When Al8Si15As9 (P-4m2) is calculated with r2SCAN, quasi-harmonic to first order, the mean linear thermal expansion at 300 K by r2SCAN is 3.9 10⁻⁶/K, the mean linear thermal expansion from 300 to 1000 K by r2SCAN is 4.8 10⁻⁶/K, the mean Grüneisen parameter at 300 K by r2SCAN is 0.58 and the thermal pressure coefficient at 300 K by r2SCAN is 0.95 MPa/K.
We ran r2SCAN, quasi-harmonic to first order on CaMg2 (Fd-3m) and found that its mean linear thermal expansion at 300 K by r2SCAN is 19.6 10⁻⁶/K, its mean Grüneisen parameter at 300 K by r2SCAN is 1.29 and its thermal pressure coefficient at 300 K by r2SCAN is 1.82 MPa/K.
We ran r2SCAN, quasi-harmonic to first order on Zn2Cu4Sr (P2_1/c) and found that its mean linear thermal expansion at 300 K by r2SCAN is 19.7 10⁻⁶/K, its mean Grüneisen parameter at 300 K by r2SCAN is 1.70 and its thermal pressure coefficient at 300 K by r2SCAN is 4.32 MPa/K.
We ran r2SCAN, quasi-harmonic to first order on Be2SiO4 (Pmn21) and found that its mean linear thermal expansion at 300 K by r2SCAN is 4.9 10⁻⁶/K, its mean linear thermal expansion from 300 to 1000 K by r2SCAN is 7.5 10⁻⁶/K, its mean Grüneisen parameter at 300 K by r2SCAN is 0.75 and its thermal pressure coefficient at 300 K by r2SCAN is 1.94 MPa/K. Measurements on Be2SiO4 (phenacite, R-3) find a linear thermal expansion coefficient of 6.36 10⁻⁶/K (298 to 1273 K) and a Grüneisen parameter of 1.02 (high-temperature limit, thermal expansion).
We ran r2SCAN, quasi-harmonic to first order on yttrium tetraboride (P4/mbm) and found that its mean linear thermal expansion at 300 K by r2SCAN is 5.5 10⁻⁶/K, its mean linear thermal expansion from 300 to 1000 K by r2SCAN is 7.6 10⁻⁶/K, its mean Grüneisen parameter at 300 K by r2SCAN is 1.25 and its thermal pressure coefficient at 300 K by r2SCAN is 2.93 MPa/K. As measured, it has a linear thermal expansion coefficient of 7.68 10⁻⁶/K (293 to 1273 K).
We ran r2SCAN, quasi-harmonic to first order on beta-moly disilicide and found that its mean linear thermal expansion at 300 K by r2SCAN is 7.2 10⁻⁶/K, its mean linear thermal expansion from 300 to 1000 K by r2SCAN is 8.1 10⁻⁶/K, its mean Grüneisen parameter at 300 K by r2SCAN is 1.79 and its thermal pressure coefficient at 300 K by r2SCAN is 4.68 MPa/K. Experiment gives MoSi2 (C11b, I4/mmm) a linear thermal expansion coefficient of 8.12 10⁻⁶/K.
When BeSiO3 (Ibam) is calculated with r2SCAN, quasi-harmonic to first order, the mean linear thermal expansion at 300 K by r2SCAN is 3.6 10⁻⁶/K, the mean linear thermal expansion from 300 to 1000 K by r2SCAN is 5.9 10⁻⁶/K, the mean Grüneisen parameter at 300 K by r2SCAN is 0.42 and the thermal pressure coefficient at 300 K by r2SCAN is 0.94 MPa/K.
When Sc3Ni2Os4 (I41/amd) is calculated with r2SCAN, quasi-harmonic to first order, the mean linear thermal expansion at 300 K by r2SCAN is 7.2 10⁻⁶/K, the mean linear thermal expansion from 300 to 1000 K by r2SCAN is 7.6 10⁻⁶/K, the mean Grüneisen parameter at 300 K by r2SCAN is 1.76 and the thermal pressure coefficient at 300 K by r2SCAN is 4.49 MPa/K.
We ran r2SCAN, quasi-harmonic to first order on Al3Re2W2 (I4/mmm) and found that its mean linear thermal expansion at 300 K by r2SCAN is 6.5 10⁻⁶/K, its mean linear thermal expansion from 300 to 1000 K by r2SCAN is 7.2 10⁻⁶/K, its mean Grüneisen parameter at 300 K by r2SCAN is 1.74 and its thermal pressure coefficient at 300 K by r2SCAN is 4.45 MPa/K.
We ran r2SCAN, quasi-harmonic to first order on beta-Ga2O3 (C2/m) and found that its mean linear thermal expansion at 300 K by r2SCAN is 5.1 10⁻⁶/K, its mean linear thermal expansion from 300 to 1000 K by r2SCAN is 6.6 10⁻⁶/K, its mean Grüneisen parameter at 300 K by r2SCAN is 0.95 and its thermal pressure coefficient at 300 K by r2SCAN is 2.74 MPa/K. Experiment gives it a linear thermal expansion coefficient of 7 10⁻⁶/K.
We ran r2SCAN, quasi-harmonic to first order on NiMg (Pm-3m) and found that its mean linear thermal expansion at 300 K by r2SCAN is 15.1 10⁻⁶/K, its mean linear thermal expansion from 300 to 1000 K by r2SCAN is 16.0 10⁻⁶/K, its mean Grüneisen parameter at 300 K by r2SCAN is 1.53 and its thermal pressure coefficient at 300 K by r2SCAN is 4.22 MPa/K.
We ran r2SCAN, quasi-harmonic to first order on Cu2ZrHf (P1) and found that its mean linear thermal expansion at 300 K by r2SCAN is 10.6 10⁻⁶/K, its mean linear thermal expansion from 300 to 1000 K by r2SCAN is 11.2 10⁻⁶/K, its mean Grüneisen parameter at 300 K by r2SCAN is 1.73 and its thermal pressure coefficient at 300 K by r2SCAN is 4.13 MPa/K.
We ran r2SCAN, quasi-harmonic to first order on scandium orthoarsenate (Cmmm) and found that its mean linear thermal expansion at 300 K by r2SCAN is 6.1 10⁻⁶/K, its mean linear thermal expansion from 300 to 1000 K by r2SCAN is 7.7 10⁻⁶/K, its mean Grüneisen parameter at 300 K by r2SCAN is 1.25 and its thermal pressure coefficient at 300 K by r2SCAN is 3.50 MPa/K.
We ran r2SCAN, quasi-harmonic to first order on Ru2CaO6 (P-31m) and found that its mean linear thermal expansion at 300 K by r2SCAN is 6.5 10⁻⁶/K, its mean linear thermal expansion from 300 to 1000 K by r2SCAN is 7.8 10⁻⁶/K, its mean Grüneisen parameter at 300 K by r2SCAN is 0.76 and its thermal pressure coefficient at 300 K by r2SCAN is 1.86 MPa/K.
We ran r2SCAN, quasi-harmonic to first order on HfCa6O8 (Fm-3m) and found that its mean linear thermal expansion at 300 K by r2SCAN is 11.1 10⁻⁶/K, its mean linear thermal expansion from 300 to 1000 K by r2SCAN is 12.4 10⁻⁶/K, its mean Grüneisen parameter at 300 K by r2SCAN is 1.50 and its thermal pressure coefficient at 300 K by r2SCAN is 3.51 MPa/K.
We ran r2SCAN, quasi-harmonic to first order on orthorhombic cobalt ditelluride and found that its mean linear thermal expansion at 300 K by r2SCAN is 12.6 10⁻⁶/K, its mean linear thermal expansion from 300 to 1000 K by r2SCAN is 13.0 10⁻⁶/K, its mean Grüneisen parameter at 300 K by r2SCAN is 1.56 and its thermal pressure coefficient at 300 K by r2SCAN is 2.78 MPa/K.
We ran r2SCAN, quasi-harmonic to first order on MgNi2Al (Fm-3m) and found that its mean linear thermal expansion at 300 K by r2SCAN is 13.2 10⁻⁶/K, its mean linear thermal expansion from 300 to 1000 K by r2SCAN is 14.4 10⁻⁶/K, its mean Grüneisen parameter at 300 K by r2SCAN is 1.76 and its thermal pressure coefficient at 300 K by r2SCAN is 5.25 MPa/K.
We ran r2SCAN, quasi-harmonic to first order on Cu2Ti2B3 (Cmcm) and found that its mean linear thermal expansion at 300 K by r2SCAN is 8.1 10⁻⁶/K, its mean linear thermal expansion from 300 to 1000 K by r2SCAN is 9.7 10⁻⁶/K, its mean Grüneisen parameter at 300 K by r2SCAN is 1.61 and its thermal pressure coefficient at 300 K by r2SCAN is 4.83 MPa/K.
When Sr4Re6O19 (I23) is calculated with r2SCAN, quasi-harmonic to first order, the mean linear thermal expansion at 300 K by r2SCAN is 4.8 10⁻⁶/K, the mean linear thermal expansion from 300 to 1000 K by r2SCAN is 5.7 10⁻⁶/K, the mean Grüneisen parameter at 300 K by r2SCAN is 0.78 and the thermal pressure coefficient at 300 K by r2SCAN is 1.85 MPa/K.
When MgZrB2O6 (R-3) is calculated with r2SCAN, quasi-harmonic to first order, the mean linear thermal expansion at 300 K by r2SCAN is 6.4 10⁻⁶/K, the mean linear thermal expansion from 300 to 1000 K by r2SCAN is 8.0 10⁻⁶/K, the mean Grüneisen parameter at 300 K by r2SCAN is 1.03 and the thermal pressure coefficient at 300 K by r2SCAN is 2.68 MPa/K.
We ran r2SCAN, quasi-harmonic to first order on cubic barium difluoride (Fm-3m) and found that its mean linear thermal expansion at 300 K by r2SCAN is 18.0 10⁻⁶/K, its mean linear thermal expansion from 300 to 1000 K by r2SCAN is 18.9 10⁻⁶/K, its mean Grüneisen parameter at 300 K by r2SCAN is 1.65 and its thermal pressure coefficient at 300 K by r2SCAN is 3.20 MPa/K. When it is measured, the Grüneisen parameter is 1.57 (high-temperature value, thermal expansion).
When zinc blende aluminum monophosphide (F-43m) is calculated with r2SCAN, quasi-harmonic to first order, the mean linear thermal expansion at 300 K by r2SCAN is 3.5 10⁻⁶/K, the mean linear thermal expansion from 300 to 1000 K by r2SCAN is 4.5 10⁻⁶/K, the mean Grüneisen parameter at 300 K by r2SCAN is 0.56 and the thermal pressure coefficient at 300 K by r2SCAN is 0.93 MPa/K. In the lab, it shows a linear thermal expansion coefficient of 4.5 10⁻⁶/K (300 K).
When WAl2N4 (I-42d) is calculated with r2SCAN, quasi-harmonic to first order, the mean linear thermal expansion at 300 K by r2SCAN is 1.6 10⁻⁶/K, the mean linear thermal expansion from 300 to 1000 K by r2SCAN is 3.0 10⁻⁶/K, the mean Grüneisen parameter at 300 K by r2SCAN is 0.39 and the thermal pressure coefficient at 300 K by r2SCAN is 0.88 MPa/K.
When MoAlO4 (C2/m) is calculated with r2SCAN, quasi-harmonic to first order, the mean linear thermal expansion at 300 K by r2SCAN is 4.3 10⁻⁶/K, the mean linear thermal expansion from 300 to 1000 K by r2SCAN is 5.9 10⁻⁶/K, the mean Grüneisen parameter at 300 K by r2SCAN is 1.10 and the thermal pressure coefficient at 300 K by r2SCAN is 3.19 MPa/K.